DFT results

Y3Al2 (P42/mnm), (100) surface, 16.5 Å film by r2SCAN -> E_vac − EF 3.3 eV
W2Mo (Fmmm), (001) surface, 13.4 Å film by LDA -> E_vac − EF 4.7 eV
orthorhombic molybdenum digermanide (001), 4.3 Å slab by PBEsol -> E_vac − EF 4.1 eV
orthorhombic iron tetraboride (010), 10.5 Å slab by PBEsol -> E_vac − EF 5.8 eV